diffusion of the Mo vacancy along the coincidence interface of tetragonal MoSi2(110) with two sheets of graphene, commensurate 4:13 surface cells, θ = 13.9°, ε(graphene) = 2.1%, 1.8% by rev-vdW-DF2 (remark: the same calculation in r2SCAN missed its lab check; an idealized interface) -> segregation energy from the same defect in bulk MoSi2 (negative if bound) -2.04 eV